DFT results

B3LYP-D4/C-PCM run on second intermediate in the aqueous oxidation of the Al-N bond of Al(OH)₂(H₂O)-NH₂ (a cluster model of AlN) by Br₂, 3 further explicit waters, etchant at 1 mol/L, multistep oxidation; at this point: with the bond whole and no new group other than water on the metal after the oxidant has split finished: d(Al–N) for the bond to the leaving group = 2.109 Å
ωB97X-D3(BJ) run on transition state of the gas-phase ligand exchange Mo(N(CH3)2)4 + AlH3 → MoH(N(CH3)2)3 + AlH2(N(CH3)2), step 2 of the 2-step singlet mechanism finished: d(Al–N) for the bond formed by the reaction = 1.89 Å, Mayer bond order (MBO) of the Al–N bond created during the reaction = 0.71
ωB97X-D3(BJ) run on reactant complex of the gas-phase ligand exchange Ir(Me-amd)(CO)2 + Al(CH3)3 → Ir(CH3)(CO)2 + Al(Me-amd)(CH3)2, singlet; Me-amd: N,N'-dimethylacetamidinate finished: d(Al–N) for the bond formed by the reaction = 2.08 Å, Mayer bond order (MBO) of the Al–N bond created during the reaction = 0.40